We ran transition-state theory on r2SCAN+rVV10 on tetrakis(dimethylamido)hafnium adsorbed on a full inhibitor layer of p-toluidine (bound by toluidine + OH* → C7H8N* + H2O; 4.2 per nm²), less one molecule per cell, on amorphous HfO2 with 6.7 OH per nm² (1.19 nm² cell) (remark: not checked against measurements; one patch of a glass that a learned potential made; with estimated vibrations) and found that its Arrhenius activation energy of molecular desorption at 250 °C is 0.83 eV, its log10(ν<sub>des</sub> / s⁻¹) for desorption of the intact molecule at 250 °C is 19.1, its base-10 logarithm of the rate constant for desorption of the intact molecule in s⁻¹ at 150 °C is 9.1, its base-10 logarithm of the rate constant for desorption of the intact molecule in s⁻¹ at 250 °C is 11.1 and its base-10 logarithm of the rate constant for desorption of the intact molecule in s⁻¹ at 350 °C is 12.3.
When tricarbonyl(trimethylenemethane)ruthenium adsorbed on a full inhibitor layer of phenylphosphonic acid (bound by PhPO3H2 + OH* → PC6H6O3* + H2O; 3.4 per nm²), less one molecule per cell, on a-SiO<sub>2</sub> slab with 4.1 surface OH per nm² (1.45 nm² surface unit cell) is calculated with transition-state theory on HSE06-D3(BJ)//r2SCAN+rVV10 (remark: not checked against measurements; one patch of a glass that a learned potential made; the slab has a lower form; with estimated vibrations), the Arrhenius activation energy of molecular desorption at 250 °C is 0.76 eV, the base-10 logarithm of the rate constant for desorption of the intact molecule in s⁻¹ at 150 °C is 8.5, the base-10 logarithm of the rate constant for desorption of the intact molecule in s⁻¹ at 250 °C is 10.3 and the base-10 logarithm of the rate constant for desorption of the intact molecule in s⁻¹ at 350 °C is 11.4.
We ran transition-state theory on r2SCAN+rVV10 on tris(methylcyclopentadienyl)yttrium adsorbed on a full inhibitor layer of (dimethylamino)trimethylsilane (bound by SiMe3(NMe2) → SiC5H14N* + ½ H2; 2.0 per nm²) on clean W(110) surface (1.48 nm² surface unit cell) (remark: not checked against measurements; with estimated vibrations) and found that its Arrhenius activation energy of molecular desorption at 250 °C is 0.95 eV, its log10(ν<sub>des</sub> / s⁻¹) for desorption of the intact molecule at 250 °C is 19.9, its base-10 logarithm of the rate constant for desorption of the intact molecule in s⁻¹ at 150 °C is 8.5, its base-10 logarithm of the rate constant for desorption of the intact molecule in s⁻¹ at 250 °C is 10.7 and its base-10 logarithm of the rate constant for desorption of the intact molecule in s⁻¹ at 350 °C is 12.1.
We ran transition-state theory on r2SCAN+rVV10 on HfCl4 adsorbed on a full inhibitor layer of 3-hexyne (bound by hexyne + H* → C6H11*; 3.1 per nm²), less one molecule per cell, on TiN(111), with a full layer of O in the places of the next N, and H on one O in three (1.62 nm² cell) (remark: not checked against measurements; with estimated vibrations) and found that its Arrhenius activation energy of molecular desorption at 250 °C is 0.45 eV, its log10(ν<sub>des</sub> / s⁻¹) for desorption of the intact molecule at 250 °C is 16.5, its base-10 logarithm of the rate constant for desorption of the intact molecule in s⁻¹ at 150 °C is 11.0, its base-10 logarithm of the rate constant for desorption of the intact molecule in s⁻¹ at 250 °C is 12.1 and its base-10 logarithm of the rate constant for desorption of the intact molecule in s⁻¹ at 350 °C is 12.8.
We ran transition-state theory on r2SCAN+rVV10 on bis(1-dimethylamino-2-propoxo)nickel adsorbed on clean Ru(0001) surface (1.57 nm² surface unit cell) (remark: the adsorbed molecule has a nearly broken bond) and found that its Arrhenius activation energy of molecular desorption at 250 °C is 3.47 eV, its log10(ν<sub>des</sub> / s⁻¹) for desorption of the intact molecule at 250 °C is 18.4, its base-10 logarithm of the rate constant for desorption of the intact molecule in s⁻¹ at 150 °C is -22.9, its base-10 logarithm of the rate constant for desorption of the intact molecule in s⁻¹ at 250 °C is -15.0, its base-10 logarithm of the rate constant for desorption of the intact molecule in s⁻¹ at 350 °C is -9.7 and its base-10 logarithm of the rate constant for desorption of the intact molecule in s⁻¹ at 450 °C is -5.8.